C6 Hf3 Nb1 Ti2 (space group C2/m, no. 12), neutral Ti vacancy, 24-atom simulation cell, with respect to the elemental phases
functional: PET-OMat-S (machine-learned potential)
defect formation energy: 8.27 eV

Rh4Co (space group C2/m), (001) surface, 5.6 Å film
functional: DFT (r2SCAN)
surface energy per unit area: 2.35 J m⁻²

Al1 Ba1 Mg1 Pt2 (space group I-4m2, no. 119), Fe incorporated on the Pt sublattice, 1-in-10 replacement
functional: PET-OMat-S (machine-learned potential)
substitutional energy: 3.07 eV

Ir1 Sn2 (space group Fm-3m, no. 225), W incorporated on the Sn sublattice, 1-in-16 replacement
functional: DFT (r2SCAN)
unit-cell parameter a: 6.341 Å
average bond length at the dopant site (4 nearest neighbors): 2.565 Å
volumetric strain based on volume per atom: -0.971 %

Mo2 S3 Se5 Sn2 (space group Pm, no. 6)
functional: r2SCAN-L
density of states within about 0.4 eV of the Fermi energy: 0.388 states/eV per atom

Ag2 La3 Zn1 (space group P4/mmm, no. 123), (110) facet, 10.6 Å thick
functional: r2SCAN+SOC
work function Φ: 2.87 eV

Mo2 S8 Ti1 W1 (space group Pmm2, no. 25), Sc incorporated on the Mo sublattice (site 2 of 2), 1-in-4 replacement
functional: HISS
density of states within about 0.4 eV of the Fermi energy: 0.148 states/eV per atom

B12 Ca1 Sn1 (space group Fm-3m, no. 225), neutral Sn self-interstitial, 56 atoms/cell
functional: DFT (r2SCAN)
maximum host-atom displacement: 1.270 Å

B4 C1 O4, thin (110)-oriented layer, ca. 12 Å thick, in the ordered crystal's own setting, outermost O sites occupied by S
functional: DFT (r2SCAN)
CBM depth below vacuum: 3.88 eV

I3 Np1 (space group Cmcm, no. 63), two-dimensional structure, N = 3 layers
functional: rVV10
highest spin magnetic moment among all atomic sites: 3.847 Bohr magnetons

Hf2ZrSe4Te2 (space group Cm), sheet, 2 layers
functional: r2SCAN+D3(BJ)
energy of cleavage: 0.34 J m⁻²

Au5 Sc1 Y4 (space group P4/mmm, no. 123)
functional: DFT (r2SCAN)
cell volume per atom: 22.3 Å³ per atom

Y6PtTe3S2 (space group C2/m)
functional: BEEF-vdW
density of states within about 0.4 eV of the Fermi energy: 0.479 states/eV per atom

Ag2 Al4 Cu1 Ir1 (space group P3m1, no. 156), (11-20) facet, 10.5 Å thick
functional: hybrid DFT (HSE06)
remark: doubtful: the cells may differ in a second way, such as a distortion that only some of them made, so their differences needn't come from the stated change
work function Φ: 4.55 eV

Mn5Si3-type Nb₅Si₃, Na incorporated on the Nb sublattice (8-fold site), 1-in-20 replacement
functional: DFT (PBEsol)
density of states within about 0.4 eV of the Fermi energy: 0.699 states/eV per atom

Pt2 Sc3, thin (10-10)-oriented layer, ≈12 Å thick, Pt → Ag substitution at the outermost Pt sites
functional: DFT (r2SCAN)
work function Φ: 3.80 eV

Mn1 Ni1 Zn6 (space group P4/mmm, no. 123), neutral Zn vacancy (site 1 of 2), 32-atom simulation cell, with respect to the elemental phases
functional: r2SCAN+rVV10
defect formation energy: 1.08 eV

Mo2 Si10 Ta1 W2 (space group I4/mmm, no. 139), Sn incorporated on the Si sublattice (next to 5 Si, 1 Ta and 4 W), 10% Sn doping
functional: LDA (VWN)
density of states within about 0.4 eV of the Fermi energy: 0.212 states/eV per atom

B1 Ni2 Pd1 (space group Cmcm, no. 63), C incorporated on the B sublattice, 1-in-6 replacement
functional: vdW-DF-cx
remark: doubtful: it includes the strain energy of another functional's geometry
substitutional energy: 1.87 eV

ordered Sn₀.₁₂₅Si₀.₈₇₅C (space group C2, no. 5), neutral C self-interstitial, 48-atom simulation cell, with respect to the elemental phases
functional: DFT (PBEsol)
defect formation energy: 5.49 eV

Ca2 In1 Rh4 Sb3 (space group C222, no. 21), Pb incorporated on the Sb sublattice (4-fold site), 1-in-9 replacement
functional: AM05
remark: doubtful: it includes the strain energy of another functional's geometry
substitutional energy: 1.01 eV

CuGe2As3 (space group Imm2), (100) surface, 7.9 Å film
functional: DFT (r2SCAN)
average distance from each atom to its closest neighbor: 2.393 Å
vertical distance between the film's topmost and bottommost nuclei: 6.773 Å
shortest interatomic distance: 2.328 Å

In3 Mg2 S8 Ti1 (space group R-3m, no. 166), neutral Mg vacancy, 28-atom simulation cell, with respect to the elemental phases
functional: r2SCAN+rVV10
defect formation energy: 3.24 eV

Al1 In1 N6 Sc4 (space group Cmmm, no. 65)
functional: DFT (LDA)
remark: doubtful
average electron effective mass: 0.24 mₑ

Rb2 S4 Sc1 Y1, thin (11-20)-oriented layer, ca. 8 Å thick
functional: MS0
CBM depth below vacuum: 1.86 eV

Ca1 Cu2 Zn9 (space group P6/mmm, no. 191), In incorporated on the Zn sublattice (8-fold site), 1-in-27 replacement
functional: DFT (LDA)
density of states within about 0.4 eV of the Fermi energy: 0.260 states/eV per atom

ordered Ta₀.₆Nb₀.₄W (space group P2/m, no. 10), (110) facet, 9.5 Å thick
functional: hybrid DFT (HSE06)
work function Φ: 3.96 eV

Ba2 Cd2 Cu2 S5 (space group C2/m, no. 12), (100) facet, 6.6 Å thick
functional: r2SCAN+SOC
remark: doubtful: it includes the strain energy of another functional's geometry
surface energy per unit area: 0.56 J m⁻²

PdNiIn2 (space group Fm-3m), (110) surface, 9.0 Å film
functional: hybrid DFT (HSE06)
density of states within about 0.2 eV of the Fermi energy: 0.351 states/eV per atom

Al3 As3 Ga2 Sb2 (space group I-4m2, no. 119), (100) facet, 8.3 Å thick
functional: hybrid DFT (HSE06)
computed direct band gap: 1.650 eV

In5 Ti2 Zr1 (space group I4/mmm, no. 139), (100) facet, 10.6 Å thick
functional: DFT (PBEsol)
work function Φ: 4.14 eV

Ir4 Nb5 Pd1 (space group P4/mmm, no. 123)
functional: SevenNet-0 (machine-learned potential)
E_f: -0.44 eV atom⁻¹